Calculated properties

Formula	System	Method	Remark	Result
rock salt ZnS with Mg on 33.3% of the cation sites	stress-free, one quasi-random Zn32Mg16S48 cell	DFT (PBEsol)	not checked against measurements	lattice parameter a 5.079 Å
polar o-HfO2 with 6.25% of the cations replaced by La and 1.56% of the O sites left vacant as compensation	(001) epitaxial film, 0% biaxial strain, alloy modeled by one Hf30La2O63 SQS	r2SCAN+rVV10	not checked against measurements	lattice parameter a 5.263 Å; b-axis lattice constant 5.043 Å; lattice constant c 5.091 Å
NaCl-type AlN with 25% Zn and 25% Ge substitution on the cation sublattice	cell and ions relaxed to zero stress, single Al24Zn12Ge12N48 SQS cell	r2SCAN+rVV10	not checked against measurements	lattice parameter a 4.139 Å
cubic zinc-blende AlN with 8.33% of the cations substituted by Li and 8.33% by Ta	cell and ions relaxed to zero stress, single Al40Li4Ta4N48 SQS cell	r2SCAN+rVV10	not checked against measurements	lattice parameter a 4.417 Å
cubic zinc-blende Al0.75Sc0.25N with 2.08% of the cations substituted by Zn and 2.08% by Hf	cell and ions relaxed to zero stress, single Al34Sc12HfZnN48 SQS cell	r2SCAN+rVV10	not checked against measurements	lattice parameter a 4.506 Å
(001)-oriented rock-salt MgO/ZnO superlattice	alternating 2 and 1 cation layers, zero stress, space group I4/mmm, pseudocubic axes with a ≤ b	DFT-LDA	not checked against measurements	lattice parameter a 4.185 Å; b-axis length 4.185 Å; lattice parameter c 4.175 Å; volume per f.u. 18.28 Å³
perovskite superlattice with SrTiO3 and CaTiO3 layered parallel to the (110) plane	1 and 3 cation planes in turn, stress-free, space group Pcc2, pseudocubic axes a ≤ b	r2SCAN+rVV10	not checked against measurements	lattice parameter a 3.825 Å; b-axis length 3.825 Å; lattice parameter c 3.874 Å; volume per f.u. 56.69 Å³; mean octahedron–anion–octahedron bond angle 157.6 degrees; max. cell-angle deviation from 90° 0.1 degrees
planar-constrained layered hexagonal phase of Al0.67Sc0.33N with 8.33% of the cations replaced by Zn and 8.33% of the anions by O	cell and ions relaxed to zero stress, single Al28Sc16Zn4N44O4 SQS cell	r2SCAN+rVV10	not checked against measurements	lattice parameter a 3.427 Å; lattice constant c 4.339 Å